DFT results

- La$_{2}$MnPt$_{3}$As$_{4}$ (P$\bar{4}$m2), spins alternating (110) planes: HSE06 (remark: doubtful: it includes the strain energy of another functional's geometry) energy referenced to the solution from a ferromagnetic initial guess 36.97 meV per Mn atom
- ZnMn$_{2}$SnO$_{6}$ (R3), no spin: HSE06 (remark: doubtful: it includes the strain energy of another functional's geometry) energy referenced to the solution from a ferromagnetic initial guess 2576 meV per Mn atom
- HgMn$_{3}$Se$_{3}$Te (P3m1), no spin: r2SCAN energy referenced to the solution from a ferromagnetic initial guess 2613 meV per Mn atom
- Mn$_{3}$Sn$_{2}$Se$_{2}$ (R$\bar{3}$m), no spin: r2SCAN (remark: doubtful: it includes the strain energy of another functional's geometry) energy referenced to the solution from a ferromagnetic initial guess 896.6 meV per Mn atom
- Mn$_{2}$Au$_{10}$AlIn (I4/mmm), spins alternating (101) planes: AM05 (remark: doubtful: it includes the strain energy of another functional's geometry) energy referenced to the solution from a ferromagnetic initial guess 54.32 meV per Mn atom
- Mn$_{2}$Pd$_{12}$BiSb (I4/mmm), no spin: WC (remark: doubtful: it includes the strain energy of another functional's geometry) energy referenced to the solution from a ferromagnetic initial guess 1798 meV per Mn atom
- MnPdPtO$_{6}$ (P$\bar{3}$1c), no spin: rev-vdW-DF2 energy referenced to the solution from a ferromagnetic initial guess 1368 meV per Mn atom